hydroxylated (-111) surface of monoclinic ZrO2 with 4.5 bridging OH groups per nm², surface Zr atom (bonded to 6 O, and to Cl of the adsorbate; 1.2 Å below the adsorbate-free surface's top heavy atom) beside reacted SiH2Cl2 (split into SiH2 (on O) and 2 × Cl (on Zr)), at a coverage of 0.75/nm² | r²SCAN on r²SCAN+rVV10 geometries (remark: other products may be lower) | ground-state QTAIM charge of Zr: 2.64 e | Bader charge on Zr in the core-hole state, including the charge of the hole: 2.67 e
ordered Hf0.5Zr0.5O2 (Pc, no. 7), H interstitial defect complexed with a H interstitial defect (H_i–H_i), polar orthorhombic phase, Hf and Zr in alternate (001) planes, charge 0, atom: Zr with 7 O at 2.07 to 2.37 Å and 2 H at 2.08 to 2.30 Å, 2.1 Å from the defect | r2SCAN | Zr Bader charge q (ground state): 2.65 e | change in Zr Bader charge relative to the perfect crystal: -0.02 e